* corundum-type vanadium(III) oxide: hybrid DFT (HSE06) formation energy per atom -2.8 eV atom⁻¹ [measured: formation enthalpy -1239 kJ/mol, or -2.5683 eV/atom (298 K)]
* trigonal Mg3Se2S (P-3m1, trigonal): r²SCAN+rVV10 formation energy per atom -1.5 eV atom⁻¹